First-principles data

orthorhombic MgYCsSe<sub>3</sub> in Cmcm, orthorhombic
functional: DFT (r2SCAN)
remark: doubtful
effective mass of electrons: 0.60 m_e

BaPtAl2 in R3m
functional: WC
remark: doubtful: it includes the strain energy of another functional's geometry
formation energy: -0.69 eV atom⁻¹